Computed values

amorphous SiO2 with 4.1 OH per nm², MoO2Cl2 adsorbed on a full inhibitor layer of methanesulfonic acid (bound by MeSO3H + OH* → CH3SO3* + H2O; 3.4 per nm²), 1.45 nm² cell
functional: transition-state theory on HSE06-D3(BJ)//r²SCAN+rVV10
remark: not checked against measurements; one patch of a glass that a learned potential made; the slab has a lower form; with estimated vibrations
Arrhenius activation energy of molecular desorption at 400 °C: 0.57 eV
log10[k_des,mol (s⁻¹)] at 250 °C: 10.9
log10[k_des,mol (s⁻¹)] at 400 °C: 12.2
log10[k_des,mol (s⁻¹)] at 550 °C: 12.9